Computed values

palladium(III) oxide (Cmmm) / r²SCAN / absorptive part of the interband relative permittivity at 0.5 eV: 12 / absorptive part of the interband relative permittivity at 0.75 eV: 16 / absorptive part of the interband relative permittivity at 1 eV: 12 / absorptive part of the interband relative permittivity at 1.25 eV: 14 / absorptive part of the interband relative permittivity at 1.5 eV: 15 / absorptive part of the interband relative permittivity at 2 eV: 16
IrSc3 (Immm) / r²SCAN / average QTAIM charge of Sc: 1.00 e / average QTAIM charge of Ir: -3.00 e
AuGeP (R3m) / HSE06 / calculated energy band gap: 1.31 eV
CGd3I3 (P21/m) / r2SCAN+rVV10 shifted to the HSE06 gap / static refractive index n(0): 5.84 / optical permittivity ε_opt: 34.1 / refractive index at a wavelength of 589 nm: 2.25 / long-wavelength refractive-index anisotropy: 5.616 / birefringence Δn at 589 nm: 1.220 / direct absorption onset at α = 1 μm⁻¹: 0.26 eV
PdRhTi2 (I4/mmm) / r²SCAN / average QTAIM atomic volume of Ti: 10.2 Å³ / average QTAIM atomic volume of Rh: 20.5 Å³ / average QTAIM atomic volume of Pd: 19.3 Å³
Cs2VBr4F2 (C2/m) / r2SCAN+U+rVV10 / energy above the convex hull: 32 meV/atom / calculated density: 4.27 g/cm3
K2MgO7V2 (P42/mnm) / r2SCAN with spin–orbit coupling / spin-orbit-induced spin splitting in the valence band: 0.00 meV / valence-band spin-splitting strength αv: 0.00 eV Å / conduction band spin-splitting energy: 0.00 meV / conduction-band spin-splitting coefficient α: 0.00 eV Å
CCoGaLa2 (P4/mmm) / r²SCAN / CIE L*: 79 / a* coordinate in CIELAB color space: 3 / yellowness (b*): 4 / C*ab: 5